Simulation summary

Task: estimate the DFT-r2SCAN result for a (10$\bar{1}$0)-oriented hexagonal CO$_2$W$_2$ surface (P$\bar{6}$m2, No. 187) (remark: perhaps lowered by a distortion).
Answer: surface energy σ 2.94 J/m²

Task: estimate the r2SCAN+rVV10 result for a (001)-oriented tetragonal AlTeZr surface (I4/mmm, No. 139).
Answer: surface energy σ 0.60 J/m²